DFT results

Task: estimate the r²SCAN result for alpha-quartz germanium oxide.
Answer: mean electron effective mass 0.42 electron masses

Q: What does r²SCAN give for stishovite (SiO2) (space group P42/mnm)?
A: The mean electron effective mass is 0.44 electron masses.
When SiO2 (amorphous) is measured, the electron mass is 0.5 m_e (film, tunnelling effective mass, thermally grown thin oxide, Fowler-Nordheim tunnelling).

Q: What does GGA-PBEsol give for Ba3ZrTi2O9 (space group Amm2) (+2% biaxial strain in the (001) plane, other dimensions held)?
A: The mean electron effective mass is 1.10 electron masses.

Q: What does LDA give for ordered Cd₀.₅Zn₀.₅Ga₂O₄ (space group F4̄3m, cubic) (biaxially strained by -2.4% in the (110) plane)?
A: The mean electron effective mass is 0.22 electron masses.